Computed values

Crystal; Symmetry; System; Theory; Result
Ba4MnSb3O12; Im-3m; at 300 K; r²SCAN+U; percentage contribution of four-phonon processes to the scattering of heat-carrying phonons 9
CsO4PPb; Pnma; temp. 300 K; r²SCAN; "percentage contribution of four-phonon processes to the scattering of heat-carrying phonons 18; wave-like tunneling share of κ_L in percent 29"
β-BeH2O2; -; temp. 300 K; r²SCAN; "percentage contribution of four-phonon processes to the scattering of heat-carrying phonons 4; wave-like tunneling share of κ_L in percent 3"
lizardite-1T (H4Mg3O9Si2); -; temp. 300 K; r²SCAN+rVV10; "percentage contribution of four-phonon processes to the scattering of heat-carrying phonons 6; wave-like tunneling share of κ_L in percent 5"
O24P6Sn3W; R3; temp. 300 K; r²SCAN; "percentage contribution of four-phonon processes to the scattering of heat-carrying phonons 15; wave-like tunneling share of κ_L in percent 37"
CuLiO4V; Imma; temp. 300 K; r²SCAN; percentage contribution of four-phonon processes to the scattering of heat-carrying phonons 12
GeO8P2Zn; C2/m; temp. 300 K; r²SCAN; percentage contribution of four-phonon processes to the scattering of heat-carrying phonons 22
AgScP2O7; P21/c; at 300 K; r²SCAN; percentage contribution of four-phonon processes to the scattering of heat-carrying phonons 18
B12BaH12; P31c; temp. 600 K; r²SCAN; "percentage contribution of four-phonon processes to the scattering of heat-carrying phonons 12; wave-like tunneling share of κ_L in percent 20"
Dy4FNa5O16Si4; I-4; temp. 300 K; r²SCAN; percentage contribution of four-phonon processes to the scattering of heat-carrying phonons 16
As3CsO12Zr2; R-3c; temp. 300 K; r²SCAN; "percentage contribution of four-phonon processes to the scattering of heat-carrying phonons 10; wave-like tunneling share of κ_L in percent 36"
H6PtSr2; Cmce; temp. 300 K; r²SCAN; "percentage contribution of four-phonon processes to the scattering of heat-carrying phonons 16; wave-like tunneling share of κ_L in percent 9"
LaMn3Cr4O12; Im-3; at 300 K; r²SCAN+U; "percentage contribution of four-phonon processes to the scattering of heat-carrying phonons 4; wave-like tunneling share of κ_L in percent 2"
PbBAsO5; P31; at 300 K; r²SCAN; "percentage contribution of four-phonon processes to the scattering of heat-carrying phonons 8; wave-like tunneling share of κ_L in percent 32"
CaO6V2; C2/c; temp. 300 K; r²SCAN; "percentage contribution of four-phonon processes to the scattering of heat-carrying phonons 11; wave-like tunneling share of κ_L in percent 13"
B3Li5Na4O9; C2/c; temp. 300 K; r²SCAN; percentage contribution of four-phonon processes to the scattering of heat-carrying phonons 19